{"compound": "Pd₂CuGa", "space_group": "P4/mmm", "system": "-1.6% equibiaxial strain in (001)", "method": "LDA", "density of states within about 0.2 eV of the Fermi energy [states/eV per atom]": 0.190}